* hydroxylated (101) surface of α-cristobalite SiO₂, 4.9 OH nm⁻², all single silanols, reaction O-SiH(NMe2)2* + OH → O-Si(NMe2)2(OH)* + H (ligand's substitution by a radical; following O-H* + SiH(NMe2)3 → O-SiH(NMe2)2* + HNMe2; the grafted Si is bonded to one O of the surface), lateral cell area of 1.63 nm²: ωB97M-V//r2SCAN+rVV10 with a CCSD(T) cluster correction (remark: not checked against measurements; a higher saddle may lie on the way; depends on whether the radical takes a hydrogen bond; the surface has already gained unpaired spins) barrier height referenced to the adsorbed state -0.10 eV